Computed values

AlIn2Ga3P6 (Cm) was studied in PET-MAD-S 1.6 (machine-learned potential), where its atomic volume equals 22 Å³ per atom.